DFT results

Within r²SCAN, CrPd12Sn3 (space group P4/mmm) is found to have a sizes of spin moments (with spin-orbit coupling, Cr) of 3.36 μB. the strontium cobalt tantalum oxide Sr3CoTaO7 (space group No. 41) was studied in r2SCAN+U, where its field gradient Vzz (Co) equals 8.97 ×10²¹ V/m², its field gradient's asymmetry (Co) equals 0.29, its quadrupole coupling size (Co) equals 91.1 MHz, its highest NQR line (Co) equals 19.3 MHz, its field gradient Vzz (Ta) equals -15.9 ×10²¹ V/m² and its field gradient's asymmetry (Ta) equals 0.01. C18H38Cl4CrO4Zn2 (space group P-1) was studied in r2SCAN+rVV10, where its other spins edge below the valence band top equals 2.29 eV and its other spins edge above the conduction band bottom equals 1.46 eV. gamma-Al12Mg17 was studied in r²SCAN (remark: metallic, and in good metals electrons carry most of the heat), where its electronic thermal conductivity by Wiedemann Franz at 300 K equals 48 W/(m K), its bulk over shear modulus equals 2.01, its longitudinal sound speed equals 6.50 km/s, its transverse sound speed equals 3.56 km/s, its mean sound speed equals 3.97 km/s, its Debye temperature equals 437 K and its minimum lattice thermal conductivity equals 1.0 W/(m K). Ca2Pd2ZnAl intermetallic (space group No. 72) was studied in r²SCAN, where its interband ε2 (3 eV) equals 4.6 and its interband ε2 (5 eV) equals 4.1. RuRh2PtGa4 intermetallic (space group No. 166) was studied in r²SCAN, where its calculated band gap with spin-orbit coupling equals 0.00 eV. Sc2CuIn8 intermetallic (space group No. 123) was studied in r²SCAN, where its quadrupole coupling size (Cu) equals 4.60 MHz and its highest NQR line (Cu) equals 2.30 MHz. the calcium manganese chloride CaMnCl4 (space group No. 10) was studied in r2SCAN+U+rVV10, where its electron effective mass equals 2.10 m_e. the cesium nickel gallium fluoride CsNiGaF6 (space group No. 74) was studied in r2SCAN+U, where its electron mass (along b) equals 0.99 m_e, its electron mass (along c) equals 1.1 m_e and its electron mass (along a) equals 1.4 m_e. Within r²SCAN, the barium zinc germanide Ba3Zn4Ge4 (space group No. 71) is found to have a shear modulus of 35.6 GPa, a Young's modulus of 86.5 GPa, a Poisson ratio of 0.21, a density of 5.89 g/cm³, a hydrostatic bulk modulus of 49.7 GPa and a universal anisotropy index of 0.20. ZrSeS2 (space group P21/m) was studied in r2SCAN+rVV10, where its field gradient Vzz (Zr) equals 0.95 ×10²¹ V/m², its field gradient's asymmetry (Zr) equals 0.19, its quadrupole coupling size (Zr) equals 4.06 MHz, its highest NQR line (Zr) equals 1.21 MHz, its field gradient Vzz (Se) equals -3.81 ×10²¹ V/m² and its field gradient's asymmetry (Se) equals 0.81. TaCrB2 (space group Amm2) was studied in r²SCAN, where its mean Bader basin volume (Ta) equals 12.0 Å³, its mean Bader basin volume (Cr) equals 9.7 Å³ and its mean Bader basin volume (B) equals 8.8 Å³. the yttrium aluminum silicide Y2Al3Si4 (space group No. 64) was studied in r²SCAN, where its states at the Fermi level per eV per atom of its element (Y 4d) equals 0.38, its states at the Fermi level per eV per atom of its element (Al 3p) equals 0.14 and its states at the Fermi level per eV per atom of its element (Si 3p) equals 0.17. Ag6AtCl5 (space group No. 12) was studied in r2SCAN shifted to the HSE06 gap, where its calculated onset above band gap equals 1.33 eV, its onset of direct absorption at 10 per μm equals 4.05 eV, its direct absorption at 589 nm equals 0.20 per μm and its efficiency of an ideal solar cell 0.5 μm thick by direct absorption equals 7.6 %. MnZr4Te8 (space group C2/m) was studied in r2SCAN+rVV10, where its nearest neighbours (Mn–Te) equals 2.83 Å and its nearest neighbours (Zr–Te) equals 2.87 Å. Within r²SCAN, AsCo2LaSb (space group No. 129) is found to have a field gradient Vzz (La) of -2.49 ×10²¹ V/m², a field gradient's asymmetry (La) of 0.78, a quadrupole coupling size (La) of 12.4 MHz, a highest NQR line (La) of 2.48 MHz, a field gradient Vzz (Sb) of 2.25 ×10²¹ V/m² and a field gradient's asymmetry (Sb) of 0.38.